Compound	Space group	Case	Functional	Result
intermetallic Fe₃Al₄	C2/m	tin incorporated on the aluminum sublattice (10-fold site), dopant: Sn, 4.17%	DFT-PBEsol	length of lattice vector a 10.00 Å; lattice parameter b 7.468 Å; unit cell dimension c 7.708 Å; average of the 10 shortest interatomic distances from the doping site 2.749 Å; change in average atomic volume 1.109 %
A15 Nb₃Ir	-	manganese incorporated on the iridium sublattice, 1 in every 8 substituted	DFT-r2SCAN	length of lattice vector a 5.140 Å; average of the 12 shortest interatomic distances from the doping site 2.841 Å; change in average atomic volume -0.532 %
r-TiAl₂	-	tungsten incorporated on the titanium sublattice, 1 in every 8 substituted	DFT-r2SCAN	length of lattice vector a 3.937 Å; unit cell dimension c 24.11 Å; average of the 12 shortest interatomic distances from the doping site 2.808 Å; change in average atomic volume -0.844 %
magnesium vanadium oxide MgVO₃	Cmcm	phosphorus incorporated on the oxygen sublattice (2-fold site), 1 in every 18 substituted	DFT-HSE06	length of lattice vector a 5.257 Å; lattice parameter b 10.37 Å; unit cell dimension c 5.206 Å; mean dopant–nearest-neighbour distance 2.015 Å; change in average atomic volume 2.710 %
Sn₃Ge₄S₃Te₄	Cm	-	DFT-r2SCAN	length of lattice vector a 7.885 Å; lattice parameter b 4.149 Å; unit cell dimension c 23.79 Å; β (conventional cell) 99.54 °
barium zirconium oxide Ba₂Zr₃O₈	C2/m	hafnium incorporated on the zirconium sublattice (site 1 of 2), 1 in every 6 substituted	DFT-r2SCAN	length of lattice vector a 12.54 Å; lattice parameter b 6.631 Å; unit cell dimension c 5.544 Å; average of the 6 shortest interatomic distances from the doping site 2.092 Å; change in average atomic volume -0.266 %
NiAl2O4	I41/amd	Zr substituting for Ni, 1 in 4	DFT-PBEsol	length of lattice vector a 5.816 Å; unit cell dimension c 8.029 Å; average of the 4 shortest interatomic distances from the doping site 1.969 Å; change in average atomic volume 3.391 %
Nb11Mo	C2/m	-	DFT-r2SCAN	length of lattice vector a 4.635 Å; lattice parameter b 14.03 Å; unit cell dimension c 6.566 Å